## thermal Rh ALD on Rh(111) (Rh(COD)Cp/purge/O2/purge/CH3OH/purge), doses: 10 Pa for 2 s then 100 Pa for 10 s then 100 Pa for 10 s, with 5 s purges, cod: 1,5-cyclooctadiene
a mean-field microkinetic model on r²SCAN+rVV10//rev-vdW-DF2 (worse than guessing on published processes) results
remark: this model missed its lab check; the model has no sink for the precursor's carbon, so any that stays limits growth; the slab's lower magnetic state isn't used; self-limited growth, with solid C favoured
net growth per cycle of rhodium at a deposition temperature of 200 °C: 0.53 atoms/nm²

## CHNH2 adsorbed on Si-terminated NbSi2(10-12)
rev-vdW-DF2 results
remark: the surface itself rearranges
d(C_ads–Si_surf), shortest: 1.89 Å
d(C_ads–Nb_surf), shortest: 2.50 Å
d(N_ads–Nb_surf), shortest: 2.23 Å
C-H bond length of the adsorbed species: 1.10 Å
C-N bond length of the adsorbed species: 1.45 Å
d_max(N-H) within the adsorbate: 1.03 Å

## Si (space group P63/mmc), slip by 1/3[-12-10] on (10-10), between atomic planes 1.11 Å apart, between its closer planes
LDA on r²SCAN geometries results
remark: not checked against measurements
unstable stacking-fault energy, also relaxed sideways: 2024 mJ/m²

## amorphous SiOCN with 11 at.% H (Si40O40N18C10H14 model), reaction Si-N + H2 → Si-H + H-N of one molecule with one Si-N bond, at one 1.71 Å bond picked as typical, with the attacked Si bonded to 1 O and 3 N, and the leaving N to 3 Si at angles of 117° and 135° to the bond
transition-state theory on r²SCAN+rVV10 results
remark: not checked against measurements; the glass is a bond-switching model; may be several orders of magnitude too high; the attacked bond doesn't fully break; a higher saddle may lie on the way; no tunnelling or back reaction
log10 rate coefficient (s⁻¹, molecule already at the bond, 25 °C): -7.7
log₁₀ of the pseudo-first-order rate constant per bond in s⁻¹, in equilibrium with gas at 1 bar and 25 °C: -41.3

## the gas-phase reaction MoCl5(AsH3) → MoCl5 + AsH3
PBE0-D3(BJ) results
d(Mo-As) to the leaving ligand in the reactant: 2.710 Å
total Wiberg-Mayer bond order to the leaving ligand: 0.45
relaxed stretching force constant of the bond being broken: 76 N/m
q_Bader(LG), reactant (LG = leaving group): 0.25 e
vertical bond dissociation energy, electronic energy only: 99 kJ/mol

## gas-phase reaction ReCl2 → ReCl + Cl
a collision-limit estimate on ωB97M(2)//PBE0-D3(BJ) results
remark: not checked against measurements; a ground state's spin is unsure
maximum possible log10 k∞ at 200 °C, k∞ in s⁻¹: -33.7
maximum possible log10 k∞ at 300 °C, k∞ in s⁻¹: -24.9
maximum possible log10 k∞ at 400 °C, k∞ in s⁻¹: -18.7

## gaseous SnH3Ph, name: trihydrido(phenyl)tin
B2GP-PLYP-D3(BJ)//ωB97X-D3(BJ) results
remark: not checked against measurements
ionisation energy (vertical): 9.18 eV
AIE: 8.89 eV

## hydroxylated m-ZrO2(-111) with 4.5 bridging OH/nm², reaction O-H* + SiMe3(NMe2) → O-SiMe3* + HNMe2 (SiMe3(NMe2) = (dimethylamino)trimethylsilane), 1.33 nm² cell
r²SCAN+rVV10 results
remark: this method missed its lab check on barriers
ETS relative to the separated reactants: -0.32 eV

## GaN (space group P6_3mc), ordered alloy formed by replacing 1 out of every 2 Ga atoms with Sc, wurtzite structure, neutral GaScN2 cell of symmetry P3m1, Sc fills whole (0001) planes, in tension along [0001], other stresses relaxed
r2SCAN results
smallest scandium–nitrogen separation at maximum stress between atoms that were neighbours at zero strain: 2.05 Å
longest Sc-N distance at maximum stress among pairs that are neighbours in the undeformed lattice: 2.53 Å
smallest gallium–nitrogen separation at maximum stress between atoms that were neighbours at zero strain: 1.99 Å
longest Ga-N distance at maximum stress among pairs that are neighbours in the undeformed lattice: 2.24 Å

## amorphous phase of In-Ga-Zn-O with 2:1:2 cation stoichiometry, O atom (bonded to 1 In and 3 Zn; 3.12 Å from the defect) at an O vacancy holding one H (charge +1; as H on metal; the missing O was bonded to 1 In, 1 Ga and 2 Zn; nearest metals Zn at 2.0 Å, Zn at 2.0 Å, Ga at 2.2 Å, In at 2.9 Å and Zn at 3.1 Å)
r2SCAN results
remark: such values missed their lab check; a learned potential made the glass; includes a lasting rearrangement of the glass
oxygen-17 quadrupolar coupling C_Q: -1.41 MHz
EFG asymmetry parameter η: 0.55

## InGaZnO4 (space group P2/m), vacancy of Zn, Ga and Zn ordered in rows, charge +1, spin 1/2, about C1 symmetry, nucleus: O with 1 O at 1.32 Å and 1 In at 2.37 Å, part of the defect and with the most spin
HSE06 results
remark: the state is in doubt
¹⁷O hyperfine coupling (Axx + Ayy + Azz)/3: -54.9 MHz
anisotropic ¹⁷O hyperfine coupling constant b (A∥ = a + 2b): -99.4 MHz
¹⁷O CQ: 18.2 MHz
EFG asymmetry parameter η: 0.62
Voronoi atomic spin population ρ: 0.579 electrons
integrated s spin density inside the atomic PAW sphere: 0.011 electrons

## amorphous organosilicate dielectric (SiCOH) containing one -CH3 group per silicon atom (simulated as Si22C22O33H66), one HCl molecule, at one cell's bottleneck, centred 1.44 Å from the nearest atom of the undisturbed glass, closest contact H to O 1.96 Å
transition-state theory on r²SCAN+rVV10 results
remark: not checked against measurements; the glass is a bond-switching model; a lower path may be missing; the top is approximate, as no saddle converged; uncertain by an order of magnitude or more; a real film may be far more permeable
log10 of that cell's dilute-gas permeability in mol/(m s Pa) at 200 °C: -15.8
log10 of that cell's dilute-gas permeability in mol/(m s Pa) at 400 °C: -15.5

## amorphous SiO2 surface bearing 4.1 OH groups per nm², reaction C4H10O3P* + H* → C4H10 + HO3P* at a full inhibitor layer of butylphosphonic acid (bound by BuPO3H2 + OH* → PC4H10O3* + H2O; 3.4 per nm²), 1.45 nm² cell
rev-vdW-DF2//r²SCAN+rVV10 results
remark: r2SCAN+rVV10 missed its lab check on layers' densities and losses; one patch of a glass that a learned potential made; the slab has a lower form
kinetic barrier: 3.17 eV

## gas-phase dissociative ionization e⁻ + Ge(CH2tBu)Cl3 → GeCl3⁺ + CH2tBu + 2 e⁻
r²SCAN-D4//ωB97X-D3(BJ) results
remark: not checked against measurements
thermochemical threshold at 0 K: 11.55 eV

## amorphous In-Ga-Zn oxide (In:Ga:Zn = 3:1:2), O atom (bonded to 2 In and 2 Zn; 3.16 Å from the defect) at an O vacancy (charge 0; the missing O was bonded to 3 In and 1 Zn; nearest metals Zn at 1.5 Å, In at 2.0 Å, In at 2.4 Å, In at 2.7 Å and In at 3.4 Å)
r2SCAN results
remark: not checked against measurements; a learned potential made the glass; includes a lasting rearrangement of the glass; with the core hole its sign may differ
initial-state contribution to the O 1s binding energy shift from the average over O atoms in the defect-free film: -0.30 eV
O 1s binding energy shift without final-state effects, relative to the same atom in the absence of the defect: -0.09 eV

## bare m-HfO2(-111) surface, ordered monolayer of the phosphonic acid C6H6F9O3P (R-PO(OH)2 → RPO3H* + H*, R = 1H,1H,2H,2H-perfluorohexyl, H* on a surface anion)
BEEF-vdW on rev-vdW-DF2 geometries results
remark: this kind of calculation missed its lab check; at one density or more, protons moved, so the layer isn't quite the equation's product
packing density with the lower energy per molecule (2.29 vs. 3.44): 2.29 molecules/nm²

## amorphous TiO2 surface bearing 4.1 OH groups per nm², reaction O-H* + HfCl4 → O-HfCl3* + HCl at a full inhibitor layer of bis(dimethylamino)dimethylsilane (bound by SiMe2(NMe2)2 + H* → SiC4H12N* + C2H7N; 2.0 per nm²), 1.46 nm² cell, gas at 10 Pa
transition-state theory on HSE06-D3(BJ)//r²SCAN+rVV10 results
remark: not checked against measurements; from a constrained structure, not a true saddle; one patch of a glass that a learned potential made; the products lie above the transition state; the separated products may be too high; with estimated vibrations
lg(r_net / s⁻¹) per site, competing pathways excluded, T = 150 °C: 3.3
lg(r_net / s⁻¹) per site, competing pathways excluded, T = 250 °C: 4.1
lg(r_net / s⁻¹) per site, competing pathways excluded, T = 350 °C: 4.0

## Cu(111) (clean surface), reaction [C5HF6O2]* + Hf(NMe2)4 → NMe2* + [C5HF6O2]Hf(NMe2)3* (Hf(NMe2)4 = tetrakis(dimethylamido)hafnium) at a full inhibitor layer of hexafluoroacetylacetone (enol) (bound by Hhfac → C5HO2F6* + ½ H2; 2.7 per nm²), less one molecule per cell,, 1.48 nm² cell
optB88-vdW//r²SCAN+rVV10 results
remark: not checked against measurements
energy of the adsorbed products relative to the separated reactants: -1.34 eV

## the reactant complex of the gas-phase silylation Ni(CH2CHCH2)2 + Si2H6 → Ni(CH2CHCH2)(SiH3) + SiH3CH2CHCH2, singlet
PBE0-D3(BJ)//ωB97X-D3(BJ) results
remark: not checked against measurements
enthalpy relative to the separated reactants at 298 K: -7.3 kJ/mol

## the gas-phase dissociative electron attachment e⁻ + Si(tBu)F2 → SiF2 + tBu⁻
CCSD(T)//ωB97X-D3(BJ) results
remark: not checked against measurements
thermochemical threshold at 0 K: 1.43 eV

## C49 ZrSi2, r2SCAN structure, axes c < a < b
PBEsol results
ρλ along the a axis at constant λ: 21.4 ×10⁻¹⁶ Ω m²
resistivity–mean free path product for transport along b, constant-λ approximation: 38.3 ×10⁻¹⁶ Ω m²
ρ₀λ product along c (constant mean free path approximation): 18.1 ×10⁻¹⁶ Ω m²
ρλ (constant λ, from direction-averaged σ): 23.4 ×10⁻¹⁶ Ω m²

## wurtzite AlN (0001) film sandwiched between short-circuited SrO-terminated SrRuO3(001) electrodes, 8 cation planes thick, cubic perovskite SrRuO3 strained to fit the film, abrupt single-domain model, planes counted from the interface that the polarization points away from
r²SCAN+rVV10 results
remark: not checked against measurements; an electrode reconstructed
mean Bader charge per cation in cation plane 1: 2.38 e
mean Bader charge per cation in cation plane 2: 2.40 e
mean Bader charge per cation in cation plane 3: 2.40 e
mean Bader charge per cation in cation plane 4: 2.40 e
mean Bader charge per cation in cation plane 5: 2.40 e
mean Bader charge per cation in cation plane 6: 2.40 e

## gas-phase dissociative ionization e⁻ + GeCl2(SMe2) → GeCl2⁺ + Me2S + 2 e⁻
r²SCAN-D4//ωB97X-D3(BJ) results
remark: not checked against measurements
thermochemical threshold at 0 K: 10.88 eV

## MoF6 + TiCl4 → MoClF5 + TiCl3F (gas-phase ligand exchange)
r²SCAN-D4//ωB97X-D3(BJ) results
remark: not checked against measurements
relative enthalpy ΔH of the singlet TS in step 2 of 2 at 298 K (separated reactants as zero): 41.1 kJ/mol